PBEsol+DMFT run on NiSi (P4/nmm) finished: largest lasting moment of a d shell in the paramagnet = 0.029 μB, largest instantaneous moment of a d shell = 0.968 μB, mass enhancement of the quasiparticles = 1.107
PBEsol+DMFT run on NbNi2Al3 (P4/mmm) finished: largest lasting moment of a d shell in the paramagnet = 0.066 μB, largest instantaneous moment of a d shell = 1.716 μB, mass enhancement of the quasiparticles = 1.136
PBEsol+DMFT run on FeC2N2S2 (C2/m), uniaxially strained by -1.5% along [100] (remark: not the ground state) finished: largest lasting moment of a d shell in the paramagnet = 3.756 μB, largest instantaneous moment of a d shell = 3.800 μB
PBEsol+DMFT run on CaNbP (P4/nmm) finished: largest lasting moment of a d shell in the paramagnet = 0.099 μB, largest instantaneous moment of a d shell = 1.712 μB, mass enhancement of the quasiparticles = 1.054
PBEsol+DMFT run on TiW2N3 (P63mc) finished: largest lasting moment of a d shell in the paramagnet = 0.070 μB, largest instantaneous moment of a d shell = 1.365 μB, mass enhancement of the quasiparticles = 1.020
PBEsol+DMFT run on NbO2 (P42/mnm), using the TiO2 cell parameters finished: largest lasting moment of a d shell in the paramagnet = 0.202 μB, largest instantaneous moment of a d shell = 1.465 μB, mass enhancement of the quasiparticles = 1.236
PBEsol+DMFT run on TiAg2In (F-43m) finished: largest lasting moment of a d shell in the paramagnet = 0.466 μB, largest instantaneous moment of a d shell = 1.787 μB, mass enhancement of the quasiparticles = 1.376
PBEsol+DMFT run on Hf2TiO6 (P-3m1) finished: largest lasting moment of a d shell in the paramagnet = 0.000 μB, largest instantaneous moment of a d shell = 1.140 μB
PBEsol+DMFT run on Mn2BiSe (C2/m) finished: largest lasting moment of a d shell in the paramagnet = 4.061 μB, largest instantaneous moment of a d shell = 4.133 μB
PBEsol+DMFT run on layered LiNbO2 finished: largest lasting moment of a d shell in the paramagnet = 0.000 μB, largest instantaneous moment of a d shell = 1.511 μB
PBEsol+DMFT run on Ca2CuO3 (Immm), (100)-plane biaxial strain: +2%, cell clamped out of plane finished: largest lasting moment of a d shell in the paramagnet = 0.771 μB, largest instantaneous moment of a d shell = 0.913 μB
PBEsol+DMFT run on MgMnCo2 (P4/mmm), (001)-plane biaxial strain: -2.25% finished: largest lasting moment of a d shell in the paramagnet = 2.645 μB, largest instantaneous moment of a d shell = 3.049 μB